Calculated properties

ZrOsAs in P31m, Sb substituting for As (next to 6 Os and 3 Zr), 1 in 9
functional: r2SCAN
unit-cell parameter a: 6.587 Å
cell length c: 4.036 Å
⟨d⟩ from the doped site to its 9 NNs: 2.739 Å
relative change in mean atomic volume: 1.906 %